Task: estimate the ωB97M-V/C-PCM//B3LYP-D4 result for the aqueous cleavage of the Si-H bond of Si(OSiH3)2(SiH3)-H (a cluster model of silicon's native oxide) by HF with H3O⁺ (3 additional explicit water molecules, 1 M preassociated etchant, associative pathway) (remark: this method missed its lab check).
Answer: Δ‡G at 25 °C (greatest increase from the reactants or any preceding local minimum) 95.7 kJ/mol and log10(k_Eyring/s⁻¹) per bond at 25 °C with 1 mol/L pre-associated etchant -4.0

Task: estimate the PBEsol result for the band of the antisymmetric Mo-Cl stretch of Cl bonded to Mo (one mode per cell) at the reacting site after the step MoO2Cl2 → MoOCl2* + O* on clean Pt(111) (in-plane cell area of 1.1 nm²) (remark: the product may have lower forms).
Answer: mean length of the bonds involved in the stretch 2.264 Å